- Rb2LiPS4 [Fddd]: r2SCAN + spin-orbit coupling r²SCAN bandgap including SOC 3.10 eV
- Ga3AsTe3 [Cm]: r2SCAN+rVV10 bulk elastic modulus 43 GPa
- Nb2Co2Ir [P4/mbm]: r2SCAN meta-GGA bare Drude plasma energy 2.90 eV, lowest unscreened intraband plasma energy over electric-field directions 2.51 eV, lowest bulk plasmon energy 14.29 eV, solar absorptance of an opaque sample 42 %, light transmittance τv of a 10 nm layer 15 %, energy width ΔE of the hyperbolic window 0.00 eV
- TiGeSe4 [Cmc2_1]: r2SCAN+rVV10 shifted to the HSE06 gap refractive index along the a axis at 589 nm 3.62, nb(589 nm) 3.43, refractive index n in the crystallographic c direction at λ = 589 nm 3.77
- Ca2PtSb [P2_1/m]: r2SCAN+rVV10 volume per atom 26 Å^3/atom
- Li5WO5 [C2/m]: r2SCAN+U net magnetization 0.0 μ_B/atom
- Mg4RhIrIn2 [P-6m2]: r2SCAN meta-GGA lightness in the CIE L*a*b* color space 79, colour parameter a* -4, b* 6, CIELAB chroma C* 7
- V6CoGa [Pm-3]: r2SCAN meta-GGA shortest V–V bond length 2.27 Å, shortest V–Co distance 2.60 Å, shortest V–Ga distance 2.63 Å
- BaAu4Sn [Cmcm]: r2SCAN meta-GGA lightness in the CIE L*a*b* color space 81, colour parameter a* 3, b* 8, CIELAB chroma C* 8
- Fe2TiO5 [C2/c]: r2SCAN+U number of electrons in occupied 3d states per Fe atom 5.7, band center ε_3d − E_VBM of occupied Fe states -5.44 eV, number of electrons in occupied 3d states per Ti atom 1.9, band center ε_3d − E_VBM of occupied Ti states -3.47 eV, number of electrons in occupied 2p states per O atom 5.1, band center ε_2p − E_VBM of occupied O states -2.69 eV
- Ta5Mn4Rh [P4/mmm]: r2SCAN meta-GGA mean Rh spin magnetic moment including the spin polarization it induces 0.76 Bohr magnetons
- Ti4CN3 [Pm-3m]: r2SCAN meta-GGA σ_abs/V for a small spherical nanoparticle in water at λ = 400–700 nm 28 μm²/μm³, σ_abs/V for a small spherical nanoparticle in water at λ = 700–1350 nm 6.0 μm²/μm³
- Ta5Sb4 [I4/m]: r2SCAN meta-GGA 5d-projected local density of states at the Fermi level per eV per tantalum atom 0.57, 5s-projected local density of states at the Fermi level per eV per antimony atom 0.015, 5p-projected local density of states at the Fermi level per eV per antimony atom 0.10
- TlCoVS3 [P2_1/m]: r2SCAN meta-GGA electron effective mass along a 1.8 m0, electron m* (∥ b) 3.6 m0, electron effective mass perpendicular to the ab plane 7.3 m0
- SrCuScSeS2 [Cmcm]: r2SCAN meta-GGA bandgap pressure coefficient αP 0.2 meV/GPa, calculated slope of Eg versus the natural logarithm of volume -0.01 eV, calculated dE_g^dir/d ln V -0.62 eV, bulk modulus −V(∂P/∂V) 56.9 GPa
- PdPt [I41/amd]: r2SCAN meta-GGA Pd-site μ_spin magnitude (incl. SOC) 0.21 Bohr magnetons, Pt-site μ_spin magnitude (incl. SOC) 0.30 Bohr magnetons, net spin moment with SOC 0.49 μB per formula unit